First-principles data

- Cr₆Zr₇ (space group R3̄m): mTASK density of states N(E) averaged over approximately EF ± 0.4 eV 1.064 states/eV per atom
- NbVIr10 (space group C2/m): r2SCAN+SOC density of states N(E) averaged over approximately EF ± 0.4 eV 0.671 states/eV per atom
- PtCo₂PdGe₂ (space group Amm2): GGA-PBEsol density of states N(E) averaged over approximately EF ± 0.4 eV 0.770 states/eV per atom, largest on-site spin moment 1.230 μ_B
- Fe₂SrBa₃Se₉ (space group P3m1), external pressure of 3 GPa: GGA-PBEsol (remark: not the ground state) density of states N(E) averaged over approximately EF ± 0.4 eV 0.711 states/eV per atom, largest on-site spin moment 2.388 μ_B
- OI₂ (space group I4₁/amd), external pressure of 0.5 GPa: rev-vdW-DF2 density of states N(E) averaged over approximately EF ± 0.4 eV 0.686 states/eV per atom
- NbAlHfN₃ (space group P3m1): LAK density of states N(E) averaged over approximately EF ± 0.4 eV 0.185 states/eV per atom
- Pd₁₁Hf₉ (space group I4/m), external pressure of 4 GPa: r²SCAN density of states N(E) averaged over approximately EF ± 0.4 eV 0.632 states/eV per atom
- Sn₃Ag₃Y₃SrBa₂ (space group Imm2), +2% biaxial strain parallel to (100), zero out-of-plane strain: GGA-PBEsol density of states N(E) averaged over approximately EF ± 0.4 eV 0.594 states/eV per atom, strain energy 6.856 meV atom⁻¹, half-trace of the in-plane stress tensor (compression negative) 1.896 GPa
- AuAgFe₄Y₆ (space group I4/mmm): GAM density of states N(E) averaged over approximately EF ± 0.4 eV 1.526 states/eV per atom, degree of spin polarisation around EF -50.68 %, largest on-site spin moment 2.879 μ_B
- Pd2Sn (space group Cmc21): r²SCAN density of states N(E) averaged over approximately EF ± 0.4 eV 0.393 states/eV per atom, Hill shear modulus 35.26 GPa, VRH-averaged elastic modulus E 97.50 GPa, ν_VRH 0.383, aggregate compressional wave velocity VP 4.168 km/s, polycrystalline shear wave velocity 1.818 km/s
- SnGe₅ (space group P2₁/m): DFT-LDA density of states N(E) averaged over approximately EF ± 0.4 eV 0.074 states/eV per atom
- Lu3MnFeSb3O14 (space group R-3m), on the lattice of La3MnFeSb3O14: r²SCAN density of states N(E) averaged over approximately EF ± 0.4 eV 0.205 states/eV per atom, degree of spin polarisation around EF -91.47 %, largest on-site spin moment 4.559 μ_B
- Sc₂Cu₂YTe₂O₄ (space group I4/mmm): rev-vdW-DF2 density of states N(E) averaged over approximately EF ± 0.4 eV 0.144 states/eV per atom
- Co₄AsP₃Te₄ (space group Cm): GGA-PBEsol density of states N(E) averaged over approximately EF ± 0.4 eV 0.317 states/eV per atom
- W₂ZrNbC₄ (space group Imma), 62% unlike-species pairs, Imma ordering: r2SCAN+rVV10+SOC density of states N(E) averaged over approximately EF ± 0.4 eV 0.378 states/eV per atom
- In₄Sc₂Te₃S₅ (space group Pm): r2SCAN+D3(BJ) density of states N(E) averaged over approximately EF ± 0.4 eV 0.310 states/eV per atom